DFT results

crystal & space group & system & functional & remark & result \\
\hline
Ti$_{3}$VMoC$_{5}$ & Cm & - & r²SCAN & - & D(E) averaged from about 0.4 eV below to about 0.4 eV above E$_{F}$ 0.344 states/eV per atom; Voigt–Reuss–Hill shear modulus 214.1 GPa; Hill-averaged Young's modulus 516.7 GPa; alloy formation enthalpy from the C2/m parent compounds Ti$_{3}$V$_{2}$C$_{5}$ and Ti$_{3}$Mo$_{2}$C$_{5}$ -2.862 meV/atom; ν (Hill average) 0.207; polycrystalline longitudinal sound velocity 9.912 km/s \\
LuLi$_{4}$Ag & P6/mmm & - & GGA-PBEsol & - & D(E) averaged from about 0.4 eV below to about 0.4 eV above E$_{F}$ 0.601 states/eV per atom; Voigt–Reuss–Hill shear modulus 10.91 GPa; Hill-averaged Young's modulus 29.27 GPa; highest Γ-point phonon frequency of the simulation cell 397.4 cm^-1; ν (Hill average) 0.342 \\
C15 TaV2 & Fd-3m & Bi substituting for Ta, 12.5% Bi & r²SCAN & - & D(E) averaged from about 0.4 eV below to about 0.4 eV above E$_{F}$ 1.046 states/eV per atom \\
W$_{2}$Cr$_{2}$CN$_{3}$ & P-6m2 & substitutional silicon on the carbon site (SiC), 1/4 substitution & optB86b-vdW & - & D(E) averaged from about 0.4 eV below to about 0.4 eV above E$_{F}$ 0.569 states/eV per atom \\
ordered CaCuP$_{0.5}$As$_{0.5}$ & P-6m2 & neutral copper on the calcium site (CuCa), 24 atoms/cell & r²SCAN & - & D(E) averaged from about 0.4 eV below to about 0.4 eV above E$_{F}$ 0.122 states/eV per atom \\
MoRu$_{4}$Al$_{3}$ & P4/mmm & neutral ruthenium vacancy (VRu), 32 atoms/cell & r²SCAN & - & D(E) averaged from about 0.4 eV below to about 0.4 eV above E$_{F}$ 0.400 states/eV per atom \\
Mo$_{5}$B$_{2}$P & Fmmm & substitutional carbon on the boron site (CB), 1/8 substitution & r2SCAN-L & - & D(E) averaged from about 0.4 eV below to about 0.4 eV above E$_{F}$ 0.667 states/eV per atom \\
Ca$_{2}$Ni$_{4}$ZnP$_{3}$ & P-4m2 & neutral calcium vacancy (VCa), 30 atoms/cell & rev-vdW-DF2 & - & D(E) averaged from about 0.4 eV below to about 0.4 eV above E$_{F}$ 0.539 states/eV per atom \\
orthorhombic PtSi & Pnma & Rh substituting for Pt, 6.25% Rh & r²SCAN & - & D(E) averaged from about 0.4 eV below to about 0.4 eV above E$_{F}$ 0.238 states/eV per atom \\
V$_{3}$Mo$_{5}$N$_{8}$ & P2/m & - & r2SCAN+SOC & - & D(E) averaged from about 0.4 eV below to about 0.4 eV above E$_{F}$ 0.363 states/eV per atom \\
La$_{3}$GaAl$_{3}$ & P-1 & - & WC & doubtful: the cells may differ in a second way, such as a distortion that only some of them made, so their differences needn't come from the stated change & D(E) averaged from about 0.4 eV below to about 0.4 eV above E$_{F}$ 0.697 states/eV per atom \\
Al$_{2}$Co$_{2}$Ni$_{2}$CuAg & Cmmm & - & GGA-PBEsol & - & D(E) averaged from about 0.4 eV below to about 0.4 eV above E$_{F}$ 0.869 states/eV per atom; spin polarization near the Fermi level -46.55 %; largest local magnetic moment (spin contribution) 0.843 Bohr magnetons; alloy formation enthalpy from the Pmmm parent compounds AlCoNiCu and AlCoNiAg 9.658 meV/atom \\